{"compound": "intermediate in the aqueous cleavage of the Zn-O bond of Zn(OH)(H2O)2-OIn(OH)2(H2O) (a cluster model of an oxide of In, Ga, Zn or Sn, such as IGZO or ITO) by H2O2 (keeping its O-O bond)", "system": "3 further explicit waters, etchant at 1 mol/L, a path on which the metal first binds the new group; at this point: with the bond whole and a new group other than water on the metal", "method": "B3LYP-D4/C-PCM", "Zn-O distance (bond to the leaving group) [Å]": 2.023}
{"compound": "second intermediate in the aqueous cleavage of the Zn-O bond of Zn(OH)(H2O)2-OIn(OH)2(H2O) (a cluster model of an oxide of In, Ga, Zn or Sn, such as IGZO or ITO) by HF2⁻", "system": "3 further explicit waters, etchant at 1 mol/L, a path on which the metal first binds the new group; at this point: with the bond whole and a new group other than water on the metal", "method": "B3LYP-D4/C-PCM", "Zn-O distance (bond to the leaving group) [Å]": 1.967}